First-principles data

formula	space group	case	functional	remark	result
tetragonal ZrPt₅Sb	P4/mmm, no. 123	-	r2SCAN+SOC	-	density of electronic states g(E) within roughly 0.2 eV on either side of the Fermi level 0.485 states/eV per atom
orthorhombic Hf₆TeSe₃	Amm2, no. 38	+1% biaxial strain parallel to (001)	HSE06+D3(BJ)	-	density of electronic states g(E) within roughly 0.2 eV on either side of the Fermi level 0.281 states/eV per atom; E_strained − E_unstrained 3.706 meV/atom; mean in-plane stress σ_∥ (positive = tensile) 2.800 GPa
diyttrium carbide electride	R3̄m, no. 166	-	PBEsol	-	density of electronic states g(E) within roughly 0.2 eV on either side of the Fermi level 0.931 states/eV per atom; avg. Fermi velocity v_F 2.296 10⁵ m/s; G_VRH 27.35 GPa; Hill-averaged Young's modulus 71.60 GPa; elastic stiffness constant C11 143.3 GPa; elastic stiffness constant C12 51.09 GPa
orthorhombic Mg₅Cu₃	Cmmm, no. 65	in the Mg₅Au₃ lattice	HSE06	-	density of electronic states g(E) within roughly 0.2 eV on either side of the Fermi level 0.296 states/eV per atom
orthorhombic W₄Mo	Fmmm, no. 69	+2.4% axial strain in the [010] direction	r2SCAN	-	density of electronic states g(E) within roughly 0.2 eV on either side of the Fermi level 0.441 states/eV per atom; E_strained − E_unstrained 10.67 meV/atom; uniaxial stress (+ tensile, − compressive) 9.098 GPa
Heusler ZrPd₂Al	Fm3̄m, no. 225	-	HSE12	-	density of electronic states g(E) within roughly 0.2 eV on either side of the Fermi level 0.501 states/eV per atom; avg. Fermi velocity v_F 5.232 10⁵ m/s
SrScAs	P4/nmm	-	WC	-	density of electronic states g(E) within roughly 0.2 eV on either side of the Fermi level 0.934 states/eV per atom
tetragonal ZrRu₄Si₃	P4/mmm, no. 123	-	PBEsol	-	density of electronic states g(E) within roughly 0.2 eV on either side of the Fermi level 0.228 states/eV per atom; G_VRH 99.73 GPa; Hill-averaged Young's modulus 264.8 GPa; elastic stiffness constant C11 395.8 GPa; elastic stiffness constant C12 198.4 GPa; elastic stiffness constant C13 180.7 GPa
tetragonal Mg₃Sc₄Zr	P4/mmm, no. 123	-	LDA	-	density of electronic states g(E) within roughly 0.2 eV on either side of the Fermi level 1.285 states/eV per atom
CoNiGeSi3	R3m	+1.6% uniaxial strain along [0001]	PBEsol	-	density of electronic states g(E) within roughly 0.2 eV on either side of the Fermi level 0.199 states/eV per atom; E_strained − E_unstrained 2.100 meV/atom; uniaxial stress (+ tensile, − compressive) 3.412 GPa
rock-salt lanthanum monoxide	Fm3̄m, no. 225	+3% biaxial strain parallel to (001)	TM	-	density of electronic states g(E) within roughly 0.2 eV on either side of the Fermi level 0.522 states/eV per atom; avg. Fermi velocity v_F 6.872 10⁵ m/s; E_strained − E_unstrained 24.34 meV/atom; mean in-plane stress σ_∥ (positive = tensile) 7.410 GPa
A15 trivanadium silicide	Pm3̄n, no. 223	[110] axis strained by -3%, remaining dimensions unchanged	r2SCAN	-	density of electronic states g(E) within roughly 0.2 eV on either side of the Fermi level 1.318 states/eV per atom; E_strained − E_unstrained 8.769 meV/atom; uniaxial stress (+ tensile, − compressive) -8.576 GPa
TiVGe	Ima2	-	r2SCAN+D3(BJ)	-	density of electronic states g(E) within roughly 0.2 eV on either side of the Fermi level 0.731 states/eV per atom
B2 VRu	-	+3% biaxial strain in (110), no Poisson relaxation	rev-vdW-DF2	-	density of electronic states g(E) within roughly 0.2 eV on either side of the Fermi level 1.907 states/eV per atom; avg. Fermi velocity v_F 2.627 10⁵ m/s; E_strained − E_unstrained 40.02 meV/atom; mean in-plane stress σ_∥ (positive = tensile) 14.94 GPa
trigonal Y₃AsTe₂	P3̄m1, no. 164	+0.75% biaxial strain parallel to (0001)	LDA	-	density of electronic states g(E) within roughly 0.2 eV on either side of the Fermi level 0.429 states/eV per atom; E_strained − E_unstrained 0.956 meV/atom; mean in-plane stress σ_∥ (positive = tensile) 0.729 GPa
tetragonal NbPt₂Al₃	P4/mmm, no. 123	-	PBEsol	-	density of electronic states g(E) within roughly 0.2 eV on either side of the Fermi level 0.430 states/eV per atom; G_VRH 56.43 GPa; Hill-averaged Young's modulus 153.4 GPa; elastic stiffness constant C11 236.8 GPa; elastic stiffness constant C12 152.8 GPa; elastic stiffness constant C13 156.7 GPa
rock-salt zirconium monosulfide	-	-	LAK	-	density of electronic states g(E) within roughly 0.2 eV on either side of the Fermi level 0.688 states/eV per atom; avg. Fermi velocity v_F 7.984 10⁵ m/s
tetragonal ZrCuGa₂	P4/mmm, no. 123	P = 1.5 GPa	HSE06	-	density of electronic states g(E) within roughly 0.2 eV on either side of the Fermi level 0.254 states/eV per atom; avg. Fermi velocity v_F 8.022 10⁵ m/s
IrPt2Zn	P4/mmm	-	WC	-	density of electronic states g(E) within roughly 0.2 eV on either side of the Fermi level 0.782 states/eV per atom; avg. Fermi velocity v_F 4.435 10⁵ m/s
tetragonal BaNiPF	P4/nmm, no. 129	+1.6% biaxial strain parallel to (001)	BEEF-vdW	-	density of electronic states g(E) within roughly 0.2 eV on either side of the Fermi level 0.423 states/eV per atom; E_strained − E_unstrained 2.168 meV/atom; mean in-plane stress σ_∥ (positive = tensile) 1.522 GPa
cubic YbNi₄Au	F4̄3m, no. 216	-	BEEF-vdW	4f moments left out	density of electronic states g(E) within roughly 0.2 eV on either side of the Fermi level 1.235 states/eV per atom; spin polarization near the Fermi level -25.27 %; maximum atom-resolved spin moment 0.379 μ_B
tetragonal LiTi₂As₃	P4̄m2, no. 115	-	PBEsol	-	density of electronic states g(E) within roughly 0.2 eV on either side of the Fermi level 0.504 states/eV per atom; G_VRH 45.07 GPa; Hill-averaged Young's modulus 118.6 GPa; elastic stiffness constant C11 173.9 GPa; elastic stiffness constant C12 86.02 GPa; elastic stiffness constant C13 68.51 GPa
hexagonal PdGa₅	P6̄2m, no. 189	-	r2SCAN	doubtful	density of electronic states g(E) within roughly 0.2 eV on either side of the Fermi level 0.337 states/eV per atom
tetragonal Y₃CoNi₂	P4/mmm, no. 123	-	optB86b-vdW	-	density of electronic states g(E) within roughly 0.2 eV on either side of the Fermi level 0.640 states/eV per atom; spin polarization near the Fermi level 0.65 %; maximum atom-resolved spin moment 0.741 μ_B